compound & symmetry & system & experimental value & functional & remark & result \\
\hline
orthorhombic magnesium selenate & Pnma & - & - & diffusion Monte Carlo on cohesion (with LDA's fixed nodes) & - & DMC cohesive energy 4.14 eV/atom \\
dimorphite (tetraarsenic trisulfide) & - & - & density = 3.58 g/cm³ (dimorphite) & r²SCAN+D4 & - & mass density 3.55 g cm⁻³; energy above the convex hull of competing phases 12 meV/atom \\
monoclinic manganous phosphate & P21/c & - & - & r²SCAN+U & the magnetic order is undecided & site magnetic moment (max.) 4.25 μB; magnetic polarization J 0.37 T; energy advantage of parallel spin alignment over the best alternative arrangement -10 meV per magnetic atom \\
Li3TbTe3 & R-3 & (0001) surface & - & r²SCAN+rVV10 & 4f levels left out & VBM depth below vacuum 4.77 eV \\